Task: estimate the r²SCAN+rVV10 result for an inhibitor layer of octylphosphonic acid (bound by OctPO3H2 + OH* → PC8H18O3* + H2O) on amorphous SiO2 surface bearing 4.1 OH groups per nm² (A = 1.45 nm², θ = 0.7 molecules nm⁻²) (remark: one patch of a glass that a learned potential made; the slab has a lower form).
Answer: slab highest occupied molecular orbital (HOMO) energy, E − E_vac -7.51 eV and slab CBM vs. vacuum -1.64 eV

Task: estimate the r²SCAN+rVV10 result for the etch step (*Si)(*SiH)2Si(OH) + H2O(g) → (*Si)(*SiH)Si(OH)2 + *SiH2 (H2O breaking the Si-Si chain bond) on Si(110) with a monolayer of H (one on each outermost Si atom) (simulation cell of 1.25 nm²) (remark: its k-points omit Γ, so the gap may be too wide).
Answer: vacuum-aligned HOMO level of the starting slab -5.38 eV and energy of the lowest unoccupied state of the initial slab, referenced to vacuum -3.31 eV

Q: What does r²SCAN+rVV10 give for the etch step (*Ge)2GeF2 + HF(g) + NH3(g) → (*Ge)GeF3 + *GeH + NH3(g) (HF breaking the Ge-Ge back bond, with NH3 as the proton's relay; once the site has reacted with 1 HF) on Ge(111) with a monolayer of H (one on each outermost Ge atom) (simulation cell of 1.25 nm²) (remark: its k-points omit Γ, so the gap may be too wide)?
A: The vacuum-aligned HOMO level of the starting slab is -5.20 eV, the energy of the lowest unoccupied state of the initial slab, referenced to vacuum is -3.65 eV, the E_HOMO of the reacted slab (E_vac = 0, any gas product removed) is -5.45 eV and the lowest unoccupied energy level of the slab relative to vacuum after the reaction step and removal of any gaseous product is -3.98 eV.

Task: estimate the r²SCAN+rVV10 result for a full inhibitor layer of (diethylamino)trimethylsilane (bound by SiMe3(NEt2) + H* → SiC3H9* + C4H11N) on amorphous Al2O3 with 7.2 OH per nm² (1.11 nm² cell, 2.7 molecules per nm²) (remark: one patch of a glass that a learned potential made; the slab has a lower form; this layer may not form).
Answer: slab highest occupied molecular orbital (HOMO) energy, E − E_vac -6.38 eV and slab CBM vs. vacuum -2.15 eV

Q: What does r²SCAN+rVV10 give for an inhibitor layer of acetic acid (bound by AcOH + OH* → C2H3O2* + H2O) on amorphous HfO2 with 6.7 OH per nm² (1.19 nm² cell, 0.8 molecules per nm²) (remark: one patch of a glass that a learned potential made)?
A: The slab highest occupied molecular orbital (HOMO) energy, E − E_vac is -5.73 eV and the slab CBM vs. vacuum is -1.41 eV.

Q: What does HSE06//r²SCAN+rVV10 give for hydroxylated anatase TiO2 (001) slab, 4.7 terminal OH per nm², 3.1 OH per nm² replaced by Br (surface area of 1.28 nm² per cell)?
A: The E_v of the slab relative to E_vac is -7.94 eV and the LUMO level of the slab relative to vacuum is -5.36 eV.

Q: What does r²SCAN+rVV10 give for HCl-modified wurtzite ZnO(10-10) (1.5 molecules/nm² adsorbed on the clean surface) (surface area of 1.34 nm² per cell)?
A: The E_v of the slab relative to E_vac is -6.76 eV and the LUMO level of the slab relative to vacuum is -5.45 eV.

Task: estimate the r²SCAN+rVV10 result for the etch step (*N)2SiF2 + HF(g) + HF(g) → (*N)SiF3 + *NH + HF(g) (HF breaking the Si-N back bond, with a second HF as the proton's relay; once the site has reacted with 1 HF) on Si3N4 (amorphous, surface NH2: 4.3 nm⁻², surface NH: 4.3 nm⁻²) (Si center, neighbors before reaction F (1.59 Å), F (1.61 Å), N (1.73 Å) and N (1.75 Å), scission of the 1.73 Å bond, 1.16 nm² cell) (remark: its edge-sharing tetrahedra may be unusually reactive; one patch of a glass that a learned potential made; one site of one small amorphous model; the surface is metastable, as it has a lower form).
Answer: E_HOMO of the reacted slab (E_vac = 0, any gas product removed) -4.93 eV, lowest unoccupied energy level of the slab relative to vacuum after the reaction step and removal of any gaseous product -0.89 eV and shift in the out-of-plane dipole per cell relative to the pre-step surface (positive toward vacuum, after reaction and loss of any volatile product) -0.01 e Å

Q: What does r²SCAN+rVV10 give for the etch step (*NH)(*O)SiF2 + HF(g) + HF(g) → (*O)SiF3···*NH2 + HF(g) (HF adding across the Si-N back bond, with a second HF as the proton's relay; once the site has reacted with 1 HF) on amorphous Si2N2O with 1.7 NH2, 3.4 OH and 3.4 NH per nm² (at the Si that starts bonded to F at 1.58, F at 1.60, O at 1.62 and N at 1.68 Å, 1.18 nm² cell) (remark: one patch of a glass that a learned potential made; one site of one small amorphous model; the surface is metastable, as it has a lower form)?
A: The vacuum-aligned HOMO level of the starting slab is -5.51 eV, the energy of the lowest unoccupied state of the initial slab, referenced to vacuum is -1.11 eV, the change in the slab's outward dipole per simulation cell on going from the unreacted surface to the saddle point is -0.72 e Å and the charge q on the reacting Si at the TS geometry by Hirshfeld partitioning is 0.54 e.

Task: estimate the HSE06//r²SCAN+rVV10 result for the clean monoclinic ZrO2(-111) surface (surface area of 1.33 nm² per cell).
Answer: E_v of the slab relative to E_vac -7.54 eV and LUMO level of the slab relative to vacuum -2.34 eV

Task: estimate the HSE06//r²SCAN+rVV10 result for (100)-(2×1) Si0.5Ge0.5 with a single H on each dimer atom, after trading 0.8 H per nm² for Cl (surface area of 1.23 nm² per cell) (remark: one random arrangement of the alloy; r2SCAN+rVV10 missed its lab check on level shifts).
Answer: E_v of the slab relative to E_vac -5.45 eV and LUMO level of the slab relative to vacuum -3.61 eV